{"formula": "Ag2Na2Cl3Br", "sg": "Pmm2", "case": "(001)-plane biaxial strain: +2.4%, cell clamped out of plane", "xc": "PBE0@PBE", "calculated band-gap energy [eV]": 4.35}
{"formula": "SnGeSeTe", "sg": "P4/mmm", "xc": "PBE", "remark": "doubtful: it includes the strain energy of another functional's geometry", "heat of formation [eV/atom]": -0.16}
{"formula": "LuVS4", "sg": "I41/amd", "xc": "RPBE", "calculated E_g^dir [eV]": 0.755}
{"formula": "Sr2HfTiO6", "sg": "Amm2", "case": "-0.8% biaxial strain in the (010) plane", "xc": "PBEsol", "maximum first-shell bond length around strontium [angstrom]": 3.058, "out-of-plane strain ε_⊥ for the (010) orientation [%]": 0.532}
{"formula": "GaAlN2", "sg": "P3m1", "xc": "PBE", "conduction-band effective mass [mₑ]": 0.25}
{"formula": "SrHf5", "sg": "P2/m", "xc": "PET-OMAD-S (machine-learned potential)", "volume per atom [Å³ per atom]": 23.9}
{"formula": "TiSeTe", "case": "sheet, uniaxial Δa/a_0 = +1%, with a the shortest lattice vector", "xc": "MACE-MPA-0 (machine-learned potential)", "ΔE vs. the undeformed cell [meV/atom]": 0.618, "in-plane uniaxial stress (+ tensile, − compressive) [N/m]": 0.509}
{"formula": "TiTaSiGe", "sg": "Pmmm", "case": "(010)-plane biaxial strain: -3%, cell clamped out of plane", "xc": "LDA (VWN)", "DOS within ~0.2 eV of E_F [states/eV per atom]": 0.445}
{"formula": "Sb2O2ClBr", "case": "sheet, +2.4% uniaxial strain in its plane, at right angles to a shortest lattice vector", "xc": "PBEsol", "unit-cell edge length a [angstrom]": 3.715, "b-axis length [angstrom]": 7.687, "mean nearest-neighbour distance [angstrom]": 2.496, "thickness d from the bottommost to the topmost atom [angstrom]": 5.532, "d_min(O–first shell) [angstrom]": 2.226, "maximum first-shell bond length around oxygen [angstrom]": 2.281}
{"formula": "MnFe2Al", "sg": "I4/mmm", "case": "(100) plane strained biaxially by -0.75%", "xc": "SevenNet-l3i5 (machine-learned potential)", "max. Γ phonon freq. (computed cell) [cm-1]": 414.6, "ΔE vs. the undeformed cell [meV/atom]": 1.423, "half-trace of the in-plane stress tensor (compression negative) [GPa]": -2.692}
{"formula": "Pt2CuIn", "sg": "P4/mmm", "case": "uniaxially strained by -2% along [100]", "xc": "PET-OMat-S (machine-learned potential)", "ΔE vs. the undeformed cell [meV/atom]": 2.543, "σ_uniaxial (tensile > 0) [GPa]": -2.479}
{"formula": "TeMoO6", "sg": "P4/mmm", "case": "at a pressure of 4.5 GPa", "xc": "PBEsol", "volume per atom [Å³ per atom]": 13.3}
{"formula": "W2SeS3", "case": "sheet", "xc": "HSE06@PBE", "remark": "doubtful", "CBM depth below vacuum [eV]": 3.08}
{"formula": "Ti2NbN3", "sg": "P-3m1", "case": "(0001) plane strained biaxially by -1%", "xc": "PET-OMat-S (machine-learned potential)", "volume per atom [Å³ per atom]": 10.0}
{"formula": "BeBrCl", "sg": "Ima2", "case": "-1% uniaxial strain along [001]", "xc": "PBE+D3(BJ)", "remark": "doubtful", "harmonic average of the effective mass of holes over crystal directions [mₑ]": 3.287}
{"formula": "Zn3CrAlO6", "sg": "R3m", "xc": "PBE+U", "volume per atom [Å³ per atom]": 11.2}